Simulation summary

DFT-HSE06 predicts that fluorine substituting for sulfur in 2H-MoS2 (P6_3/mmc, No. 194) (remark: this method missed its lab check on levels) has a zero phonon line (electron capture at charge +1) of 0.85 eV, a classical barrier to nonradiative capture (electron capture at charge +1) of 0.18 eV and an emission peak if radiative (electron capture at charge +1) of 0.51 eV.

RPBE//rev-vdW-DF2 gives CHCHCHCHC* → CHCHCH* + CHC* on Si-terminated Mo5Si3(110) (remark: not checked against measurements) a reaction energy (each species adsorbed separately) of 0.43 eV.

DFT-r2SCAN gives tin substituting for zinc in cubic SZn (lowest formation energy configuration for each q) (remark: not checked against measurements) a relaxation volume (charge 0) of 22.2 Å³, a slope of the formation energy with tensile biaxial strain in the (001) plane (charge 0) of -88 meV/% and a slope of the formation energy with tensile strain under uniaxial stress along [110] (charge 0) of -45 meV/%.

RPBE on r2SCAN geometries gives vacancy-assisted cobalt migration in CZr (Fm-3m, No. 225) (substitutional on the C site, paired with V_C) (remark: not checked against measurements) a solute-vacancy binding energy (positive if they attract) of 0.36 eV.

LDA on r2SCAN+rVV10 geometries predicts that a shorted capacitor of polar (Pca21) Hf0.5Zr0.5O2 (001) between Mo(110) electrodes (8 cation planes thick, ordered alloy, bcc Mo strained to fit the film, abrupt single-domain model, polarization counted from cubic fluorite, with Mo in place of all the outermost cations and 1 O added for each outermost cation at its top interface, at the top electrode) (remark: the same calculation in r2SCAN+rVV10 missed its lab check; sensitive to spin; includes any change in the interface's bonding) has a change in the electron barrier on polarization switching (pointing away from the electrode minus toward it) of 0.36 eV.

HISS gives scandium substituting for zinc in TeZn (μ_tot(q = +1) = 0 μB, μ_tot(q = 0) = 1 μB) (remark: such values missed their lab check) a relaxation energy (charge +1, from the geometry of charge 0) of 0.22 eV, a Huang Rhys factor (charge +1, from the geometry of charge 0) of 12, an effective phonon energy (charge +1, along the +1/0 configuration coordinate) of 16 meV, a relaxation energy (charge 0, from the geometry of charge +1) of 0.22 eV, a Huang Rhys factor (charge 0, from the geometry of charge +1) of 12 and an effective phonon energy (charge 0, along the +1/0 configuration coordinate) of 16 meV.

DFT-r2SCAN gives an O atom (bonded to 3 In; to 4 In without the defect; 3.70 Å from the defect) at interstitial H (charge +1; as a hydroxyl; nearest metals Zn at 2.4 Å, Zn at 2.5 Å, In at 2.5 Å, Ga at 2.7 Å and In at 2.7 Å) in amorphous In-Ga-Zn oxide (In:Ga:Zn = 2:1:3) (remark: not checked against measurements; a learned potential made the glass; includes a lasting rearrangement of the glass; without the cell's charged background, about 0.2 eV higher per unit of positive charge; with the core hole its sign may differ) an initial-state O 1s binding-energy shift (relative to its element's mean in the defect-free film) of 0.01 eV and an initial-state O 1s binding-energy shift (relative to the same atom without the defect) of -0.14 eV.

rev-vdW-DF2 predicts that F in-diffusion at Si-terminated PtSi(011) (with b < a < c, the weakest-bound member of an adsorbed layer of F at 5.1 atoms/nm² (4 per cell), the others staying on the surface, from the most stable surface site into the most stable site in the first 2.37 Å beneath the surface) (remark: not checked against measurements; the saddle leads to a state with a displaced host atom) has an overall barrier (without zero-point energy) of 4.85 eV, a zero-point correction to the barrier of 0 eV and a rate prefactor (300 °C) of 8.6e+11 s⁻¹.

harmonic transition-state theory on r2SCAN+rVV10//rev-vdW-DF2 gives bond scission in SiI2N(CH3)2* yielding SiIN(CH3)2* + I* on Si-terminated HfSi(210) (axes chosen so that b < c < a) (remark: the same calculation in rev-vdW-DF2 missed its lab check on barriers; no saddle, as the path falls straight to the products) a log10 of the forward rate constant in s⁻¹ (200 °C) of 11.3, a log10 of the forward rate constant in s⁻¹ (300 °C) of 11.5, a log10 of the forward rate constant in s⁻¹ (400 °C) of 11.7 and a log10 of the backward rate constant in s⁻¹ (300 °C, per site at unit coverages) of 8.8.

HSE06 on r2SCAN geometries predicts that a Zn atom (bonded to 4 O and 1 H; to 4 O without the defect; 1.96 Å from the defect) at interstitial H (charge -1; as H on metal; nearest metals Zn at 1.7 Å, Zn at 2.0 Å, In at 2.0 Å, In at 2.8 Å and Zn at 3.3 Å) in amorphous In-Zn-O with In:Zn = 1:2 (remark: such values missed their lab check; a learned potential made the glass; it may ionize in a larger cell; usually not the lowest form at this charge) has a quadrupole coupling C_Q of ⁶⁷Zn of -19.2 MHz.

optB88-vdW//rev-vdW-DF2 gives H2O on Cp-precovered Rh(111) (1.9 Cp/nm²) (supercell area of 1.57 nm²) (remark: the same calculation in rev-vdW-DF2 missed its lab check on clean surfaces; the clean surface's cell may differ in width; it binds differently on the clean surface) a change in adsorption energy from the clean surface (positive if weaker) of 0.06 eV.

ωB97M-V/SMD//B3LYP-D4 predicts that the transformation of H2O2 plus Si(OH)3(OGeF3) into GeF3(OOH) plus Si(OH)4 under aqueous conditions (pure water as a continuum only, non-dissociated solutes at 1 mol/L) (remark: checked against only a few measurements) has a Gibbs energy of reaction at 25 °C of 25.6 kJ/mol and an electronic energy of reaction of 31.5 kJ/mol.

optB88-vdW//rev-vdW-DF2 gives the splitting of surface-bound Si3H8 into surface-bound SiH3SiHSiH3 and H on the Ni/Si-terminated (111) face of NiSi already carrying 6.9 adsorbed chlorine atoms per square nanometer (supercell area of 1.16 nm²) (remark: the same calculation in rev-vdW-DF2 missed its lab check on clean surfaces' barriers; an adsorbed state may be short-lived; no saddle was found on the path) an energy of the proposed path's top above the adsorbed reactant of 0.98 eV.

r2SCAN + T-matrix and Boltzmann transport gives a tantalum interstitial defect in 4H-CSi (4H phase, 1 × 10^20 cm^-3 of defects with charge +3, ignoring phonon scattering by free carriers) (remark: this method missed its lab check on dopants that give free carriers; the defect's scattering is probably a little low) a mean phonon-defect scattering rate (2 THz) of 5.4 ns⁻¹, a mean phonon-defect scattering rate (3 THz) of 100 ns⁻¹, a mean phonon-defect scattering rate (4 THz) of 410 ns⁻¹, a mean phonon-defect scattering rate (6 THz) of 170 ns⁻¹, a mean phonon-defect scattering rate (8 THz) of 180 ns⁻¹ and a mean phonon-defect scattering rate (12 THz) of 210 ns⁻¹.

PBEsol ΔSCF on r2SCAN+rVV10 geometries predicts that a surface Si atom (bonded to O and Ge, and to 2 F of the adsorbate; 0.4 Å below the adsorbate-free surface's top heavy atom) beside reacted F2 (split into 2 × F (on Si)) on Si0.5Ge0.5(100), with OH on each dimer's Si and H on its Ge, on alternate sides of the row (coverage 0.82 per nm²) (remark: one random arrangement of the alloy; other products may be lower) has a core-level Si 2p3/2 binding energy (from the vacuum level of the adsorbate-free surface, calibrated to one measured line) of 106.42 eV and a core-level Si 2p3/2 binding-energy shift (relative to the substrate's own line) of 2.66 eV.

RPBE-D3(0) on r2SCAN+rVV10 geometries gives one N2 molecule on free-standing pristine monolayer InSe (remark: r2SCAN+rVV10 missed its lab check on the few such cases measured; bonds of the sheet break open; partly strain, at r2SCAN+rVV10's lattice constant) an energy relative to the free gas (at the transition state for passing through) of 3.50 eV, a barrier to pass through the sheet from its physisorption well of 3.59 eV and a barrier from its well within the opening to the highest point of its way through of 0.86 eV.

LAK on r2SCAN geometries predicts that AlP (F-43m) with C on 1.56% of the P sites (3.8×10²⁰ cm⁻³) (periodic array of neutral dopants, at the undoped r2SCAN lattice, no spin-orbit coupling) (remark: not checked against measurements) has a dopant scattering potential for holes (rms matrix element times cell volume, between states 0.50 Å⁻¹ apart and 0.12 eV from the band edge) of 12 eV Å³.

rev-vdW-DF2 gives Zn_4 cluster on the clean GaAs(110) surface (most stable structure located, not reacted with the substrate) (remark: the same calculation in r2SCAN+rVV10 missed its lab check; may include a change of the surface itself; a cluster changed between flat and heaped in this method; the flat form isn't level) a binding energy per atom against isolated adatoms (positive if bound) of 0.00 eV, an energy to detach one atom as an isolated adatom of -0.03 eV, an energy per atom relative to the bulk metal of 0.43 eV, a binding energy per atom against free atoms (positive if bound) of 0.68 eV and an energy to split into adsorbed clusters of 2 and 2 atoms of 0.20 eV.

DFT-r2SCAN predicts that a Ga atom (bonded to 5 O; to 4 O without the defect; 3.79 Å from the defect) at an O vacancy holding one H (charge +1; as H on metal; the missing O was bonded to 1 Ga and 3 Zn; nearest metals Ga at 1.8 Å, Zn at 2.0 Å, Zn at 2.5 Å, Zn at 2.7 Å and Ga at 3.2 Å) in amorphous Ga-Zn-O with Ga:Zn = 1:5 (remark: not checked against measurements; a learned potential made the glass; without the cell's charged background, about 0.2 eV higher per unit of positive charge; with the core hole its sign may differ) has an initial-state Ga 1s binding-energy shift (relative to its element's mean in the defect-free film) of 0.25 eV and an initial-state Ga 1s binding-energy shift (relative to the same atom without the defect) of 0.15 eV.

HSE06 on r2SCAN geometries gives an O atom (bonded to 3 In and 1 Zn; 3.04 Å from the defect) at an O vacancy holding one H (charge +1; as H on metal; the missing O was bonded to 3 In and 1 Zn; nearest metals In at 2.3 Å, In at 2.4 Å, In at 2.4 Å, Zn at 2.7 Å and In at 2.9 Å) in amorphous In-Zn oxide (In:Zn = 2:1) (remark: such values missed their lab check; a learned potential made the glass; the structure isn't a minimum in HSE06; includes a lasting rearrangement of the glass) a quadrupole coupling C_Q of ¹⁷O of -1.47 MHz.

r2SCAN on r2SCAN+rVV10 geometries gives a surface Hf atom (bonded to 5 O, and to N of the adsorbate; 0.6 Å below the adsorbate-free surface's top heavy atom; one of 2 alike) beside intact adsorbed Hf(NMe2)4 on bare monoclinic HfO2(001) (coverage 0.95 per nm²) (remark: the surface is metastable, as it has a lower form; partly dissociated, with a bond stretched by over 18%; includes a rearrangement of the slab) a Bader charge of Hf (ground state) of 2.59 e, a Bader charge of Hf (with the core hole, counting its charge) of 2.72 e and a range of the initial-state Hf 4f7/2 shifts over the like atoms (highest less lowest) of 0.23 eV.

DFT-PBEsol gives diffusion of the pair of substitutional As and a vacancy on Si sites along the (211) twin boundary in C11b MoSi2 (remark: not checked against measurements) a migration barrier (along [1-20]) of 1.47 eV, a migration barrier (along [21-5]) of 1.47 eV and a migration barrier in the easiest direction minus the bulk's of 0.56 eV.

r2SCAN molecular dynamics gives one impact of a neutral 25 eV Cl atom on Si(100)-(2×1):Br with one Br per dimer Si atom (normal incidence, aimed 0.1 Å from the highest Si atom, on a line passing 0.77 Å from an Br 2.1 Å above the top and 0.10 Å from an Si at the top, slab at 0 K, depths below the host's highest atom, negative above it) (remark: one trajectory, not a mean) a depth of the projectile (at 0.8 fs) of -5.86 Å, a depth of the projectile (at 6.1 fs) of -5.23 Å, a depth of the projectile (at 11.5 fs) of -4.60 Å, a depth of the projectile (at 16.9 fs) of -3.97 Å, a depth of the projectile (at 22.9 fs) of -3.36 Å and a depth of the projectile (at 25.2 fs) of -3.20 Å.

DFT-r2SCAN gives platinum substituting for magnesium in Al2MgO4 spinel (Fd-3m, No. 227) a distance from the Pt atom to its nearest neighbour, O (charge -1) of 1.98 Å, a displacement of the Pt atom from the lattice site (charge -1) of 0.54 Å, a distance from the Pt atom to its nearest neighbour, O (charge -2) of 1.94 Å and a displacement of the Pt atom from the lattice site (charge -2) of 0.82 Å.

RPBE on rescaled r2SCAN geometries predicts that one fluorine atom introduced into the amorphous Ir45Ta55 structure (ensemble average over cells, strongest binding site half occupied when equilibrated with ideal F2 gas) (remark: not checked against measurements; a site's energy may be too low, if the glass itself settled; a most stable site has a host atom moved to another place, and a lower one may have been missed; the search's rougher settings may have chosen the wrong site or path; a learned potential made the glass) has a log10 of the gas pressure in bar (25 °C) of -65.1, a log10 of the gas pressure in bar (100 °C) of -50.2 and a log10 of the gas pressure in bar (400 °C) of -24.0.

r2SCAN+rVV10 predicts that lanthanum-substituted HfO2 in the polar oIII phase (Pca2_1, 12.5 cat.% dopant aggregated on neighboring cation sites, compensated by V_O on 3.12% of the O sublattice) (stress-free Hf28La4O62 supercell, uniform polarization switching through the Pbcm phase, oxygen passing through the cation planes) (remark: the polar phase is strongly distorted) has a mean travel of the anions relative to the cations of 0.902 Å and an effective charge of an anion over its travel of -2.00 e.

r2SCAN on HSE06 geometries gives Al on Sn's site next to Zn on Sn's site in rutile SnO2 (P42/mnm) (charge -2, spin 1/2, about Cs symmetry, nucleus: Zn with 5 O at 2.04 to 2.10 Å, part of the defect, 2.35 Å from the atom with the most spin) a quadrupole coupling eQVzz/h of ⁶⁷Zn of 11.4 MHz and a net spin on the atom (in its Voronoi cell) of -0.003 electrons.

HSE06 on r2SCAN geometries predicts that a Zn atom (bonded to 4 O; 3.36 Å from the defect) at an O vacancy holding one H (charge -1; as H on metal; the missing O was bonded to 1 Ga and 2 Zn; nearest metals Zn at 1.2 Å, Zn at 1.8 Å, Ga at 1.9 Å, Zn at 3.3 Å and Ga at 3.8 Å) in amorphous InGaZnO4 of low density (5.53 g/cm³) (remark: such values missed their lab check; a learned potential made the glass; it may ionize in a larger cell; metals trap two of the electrons, and in HSE06 such forms are almost never as stable as charge +1; the sign means little, as η is near 1) has a quadrupole coupling C_Q of ⁶⁷Zn of -17.2 MHz.

DFT-r2SCAN gives B on Mg's site next to N on O's site in MgO (Fm-3m) (charge 0, Cs symmetry, local vibrational mode: the highest of 4, shared by the defect's B and N) (remark: its lab check passed, but had no case like this) a harmonic wavenumber of 1224 cm-1, a harmonic wavenumber (¹⁵N in place of ¹⁴N at the defect's N) of 1211 cm-1 and a harmonic wavenumber (¹⁰B in place of ¹¹B at the defect's B) of 1262 cm-1.

HISS gives the Ga_Si substitutional defect near the Si3N4/GaN interface, polar-face model (4.0 Å into the amorphous Si3N4 from interface 1, the Ga face, (0001), of GaN against Si3N4, at a site bonded to 4 N, Fermi level at the VBM of GaN, against α-Ga and Si) (remark: one site in one model; its rebonding leaves an atom further out short of a bond; a hybrid's energy for a metal is a doubtful reference; not checked against measurements) a formation energy (charge +1) of 2.59 eV.

optB88-vdW//rev-vdW-DF2 gives the surface reaction CH3CH(CH3)NCCH3* → CH3C(CH3)NCCH3* + H* over θ-CuAl2(101) (Al/Cu termination) (remark: the same calculation in rev-vdW-DF2 missed its lab check) an activation barrier from the adsorbed reactant of 1.43 eV.

harmonic transition-state theory on optB88-vdW//rev-vdW-DF2 gives Ni(CH2CHCH2)2* → Ni(CH2CHCH2)(CH2CCH2)* + H* on the Ni-terminated (100) surface of δ-Ni2Si (b < a < c setting) with 8.6 SiCl/nm² preadsorbed (supercell area of 1.05 nm²) (remark: the same calculation in rev-vdW-DF2 missed its lab check on clean surfaces' barriers; the surface itself rearranges; the layer rearranges into a lower form than its reference; an adsorbed state may be short-lived; the layer has a lower arrangement that the search missed; the layer rearranges into a higher form than its reference, and a lower one may exist; the barrier may be too low, as DFT didn't follow the whole path) a log10 of the backward rate constant in s⁻¹ (300 °C, per site at unit coverages) of -17.5.